formula  space group  case  functional  result
CdSc2SnO6  #146  +1% [0001] uniaxial strain  HSE06  theoretical smallest direct gap 4.269 eV; median energy of the optical transitions 9.417 eV
PtCu5Al4  P3m1  -3.6% biaxial strain in the (0001) plane, other dimensions held  WC  theoretical band gap 0.00 eV